DFT results

| Formula | Case | Method | Remark | s-orbital spin population in the atom's PAW sphere [electrons] | Atomic p spin population (PAW sphere) [electrons] | net spin of d character in the atom's projector augmented-wave sphere [electrons] |
|---|---|---|---|---|---|---|
| amorphous InGaZnO4 (cooled at 270 K/ps) | Zn atom (neighbours O at 1.83, 1.86 and 2.00 Å; nearest metal Ga at 3.02 Å; 4.0 Å from the defect) at an O vacancy (charge +1; the missing O was bonded to 1 Ga and 2 Zn; nearest metals Ga at 1.6 Å, Zn at 2.0 Å, Zn at 2.4 Å, Ga at 2.7 Å and Ga at 2.7 Å) | LAK on r2SCAN geometries | a learned potential made the glass; this form is never the stable one in HSE06 | 0.005 | 0.002 | 0.000 |